| formula | symmetry | system | theory | result | observed |
|---|---|---|---|---|---|
| Al4B2O9 | Cmc21, orthorhombic | - | r2SCAN meta-GGA | calculated density 3.05 g/cm³; formation energy ΔEcp relative to the most competing phases 56 meV per atom; cohesive energy (E_coh) 6.52 eV/atom | - |
| Li3CuGa2Al2Ge8N16 | Pm | - | r2SCAN meta-GGA | calculated density 5.16 g/cm³; formation energy ΔEcp relative to the most competing phases 28 meV per atom; cohesive energy (E_coh) 4.58 eV/atom | - |
| Pb2ZnSeF4 | Pmn21 | - | r2SCAN meta-GGA | calculated density 6.99 g/cm³; formation energy ΔEcp relative to the most competing phases 26 meV per atom; cohesive energy (E_coh) 3.75 eV/atom | - |
| RbBa2VO5 | I4/mcm | - | r2SCAN meta-GGA | calculated density 5.04 g/cm³; formation energy ΔEcp relative to the most competing phases 60 meV per atom; cohesive energy (E_coh) 5.42 eV/atom | - |
| MoO6WY2 | P21/c, monoclinic | - | r2SCAN+U | calculated density 7.43 g/cm³; formation energy ΔEcp relative to the most competing phases 119 meV per atom | - |
| YAlO3 (yttrium orthoaluminate) | R-3c, rhombohedral | - | r2SCAN meta-GGA | calculated density 5.39 g/cm³; formation energy ΔEcp relative to the most competing phases 27 meV per atom | YAlO3 (Pnma): density 5.37 g/cm³ (298 K, Ce-activated) |
| Ge2P2Se6 | R-3 | - | r2SCAN+rVV10 | calculated density 4.52 g/cm³; formation energy ΔEcp relative to the most competing phases 58 meV per atom; cohesive energy (E_coh) 3.29 eV/atom | Ge2P2Se6 (amorphous): density 3.9 g/cm³ (glass) |
| CaCu2In | Fm-3m, cubic | - | r2SCAN meta-GGA | calculated density 6.40 g/cm³; cohesive energy (E_coh) 3.21 eV/atom; electronic DOS g(EF) 0.427 per eV per atom | - |
| CaIrO3 (calcium iridate) | P21/c, monoclinic | - | r2SCAN meta-GGA | calculated density 7.84 g/cm³; formation energy ΔEcp relative to the most competing phases 123 meV per atom; cohesive energy (E_coh) 5.32 eV/atom; electronic DOS g(EF) 0.20 per eV per atom | - |
| Pd6Si2Sn | P-6, hexagonal | - | r2SCAN meta-GGA | calculated density 9.93 g/cm³; formation energy ΔEcp relative to the most competing phases 1 meV per atom; cohesive energy (E_coh) 4.78 eV/atom; electronic DOS g(EF) 0.20 per eV per atom | - |
| PZn2 | P-3m1, trigonal | - | r2SCAN meta-GGA | calculated density 4.87 g/cm³; formation energy ΔEcp relative to the most competing phases 130 meV per atom; cohesive energy (E_coh) 2.21 eV/atom; electronic DOS g(EF) 0.09 per eV per atom | - |
| CaFe4B4 | P42/n | - | r2SCAN meta-GGA | calculated density 5.35 g/cm³; formation energy ΔEcp relative to the most competing phases 37 meV per atom; cohesive energy (E_coh) 5.31 eV/atom; electronic DOS g(EF) 0.15 per eV per atom | - |
| SSc2Se2 | Fddd, orthorhombic | - | r2SCAN+rVV10 | calculated density 4.07 g/cm³; formation energy ΔEcp relative to the most competing phases 4 meV per atom; cohesive energy (E_coh) 5.43 eV/atom | - |
| NbRe2Ta2W4 | I4/mmm, tetragonal | - | r2SCAN meta-GGA | calculated density 17.74 g/cm³; cohesive energy (E_coh) 7.95 eV/atom; electronic DOS g(EF) 0.224 per eV per atom | - |
| Cd3Cl4F2H12I6O3 | Cm, monoclinic | - | r2SCAN meta-GGA | calculated density 3.56 g/cm³; formation energy ΔEcp relative to the most competing phases 24 meV per atom; cohesive energy (E_coh) 2.73 eV/atom | - |
| CPd14Sr2 | P3m1, trigonal | no spin | r2SCAN meta-GGA | calculated density 10.28 g/cm³; cohesive energy (E_coh) 4.19 eV/atom; electronic DOS g(EF) 0.604 per eV per atom | - |
| AgAs2Ca3CdTe2 | R3m, rhombohedral | - | r2SCAN meta-GGA | calculated density 5.06 g/cm³; formation energy ΔEcp relative to the most competing phases 59 meV per atom; cohesive energy (E_coh) 3.43 eV/atom; electronic DOS g(EF) 0.30 per eV per atom | - |
| YbO | Fm-3m | - | r2SCAN meta-GGA | calculated density 11.56 g/cm³; formation energy ΔEcp relative to the most competing phases -152 meV per atom; cohesive energy (E_coh) 5.61 eV/atom | - |
| Be2OS | I-42d | - | r2SCAN meta-GGA | calculated density 2.69 g/cm³; formation energy ΔEcp relative to the most competing phases 236 meV per atom; cohesive energy (E_coh) 5.21 eV/atom | - |
| BiLa4NOSn | Pmn21, orthorhombic | - | r2SCAN meta-GGA | calculated density 6.43 g/cm³; formation energy ΔEcp relative to the most competing phases 76 meV per atom; cohesive energy (E_coh) 5.32 eV/atom | - |
| Tl2Rh2O7 | Fd-3m | - | r2SCAN meta-GGA | calculated density 9.24 g/cm³; formation energy ΔEcp relative to the most competing phases -15 meV per atom; cohesive energy (E_coh) 4.08 eV/atom; electronic DOS g(EF) 0.27 per eV per atom | - |
| Cs2PtCd | P-3m1 | - | DFT (PBEsol) | calculated density 6.00 g/cm³; formation energy ΔEcp relative to the most competing phases 101 meV per atom; electronic DOS g(EF) 0.33 per eV per atom | - |
| SnTe8 | P3121, trigonal | - | r2SCAN+rVV10 | calculated density 6.62 g/cm³; formation energy ΔEcp relative to the most competing phases 67 meV per atom; cohesive energy (E_coh) 2.61 eV/atom; electronic DOS g(EF) 0.47 per eV per atom | - |
| Fe2N4O13 | C2, monoclinic | - | r2SCAN+U+rVV10 | calculated density 2.76 g/cm³; formation energy ΔEcp relative to the most competing phases 16 meV per atom | - |
| HfO4Sr2 | P42/ncm, tetragonal | - | r2SCAN meta-GGA | calculated density 6.51 g/cm³; formation energy ΔEcp relative to the most competing phases 11 meV per atom; cohesive energy (E_coh) 6.49 eV/atom | - |
| t-barium tetrafluorostannate | - | - | r2SCAN+rVV10 | calculated density 5.47 g/cm³; formation energy ΔEcp relative to the most competing phases -39 meV per atom; cohesive energy (E_coh) 4.90 eV/atom | density 5.15 g/cm³ (tetragonal, X-ray density) |
| Pt4Zn | I4/m, tetragonal | - | r2SCAN meta-GGA | calculated density 18.77 g/cm³; formation energy ΔEcp relative to the most competing phases 49 meV per atom; cohesive energy (E_coh) 5.07 eV/atom; electronic DOS g(EF) 1.01 per eV per atom | - |
| Cd7CuGdSe8Te8Zn7 | Cm, monoclinic | - | r2SCAN+rVV10 | calculated density 5.80 g/cm³; formation energy ΔEcp relative to the most competing phases 97 meV per atom; cohesive energy (E_coh) 2.88 eV/atom | - |
| ThCr2Si2-type Ir2Si2Y | - | - | r2SCAN meta-GGA | calculated density 10.73 g/cm³; formation energy ΔEcp relative to the most competing phases -95 meV per atom; cohesive energy (E_coh) 6.71 eV/atom; electronic DOS g(EF) 0.35 per eV per atom | - |
| CrCsMnN4Sr | Pbcm, orthorhombic | - | r2SCAN meta-GGA | calculated density 4.75 g/cm³; formation energy ΔEcp relative to the most competing phases 44 meV per atom; cohesive energy (E_coh) 4.23 eV/atom; electronic DOS g(EF) 0.15 per eV per atom | - |
| AsGaHf2S2 | P-4m2, tetragonal | - | r2SCAN meta-GGA | calculated density 9.04 g/cm³; formation energy ΔEcp relative to the most competing phases 37 meV per atom; cohesive energy (E_coh) 5.34 eV/atom; electronic DOS g(EF) 0.12 per eV per atom | - |
| CoGe2La | Cmcm, orthorhombic | - | r2SCAN meta-GGA | calculated density 7.34 g/cm³; formation energy ΔEcp relative to the most competing phases -22 meV per atom; cohesive energy (E_coh) 4.76 eV/atom; electronic DOS g(EF) 0.34 per eV per atom | - |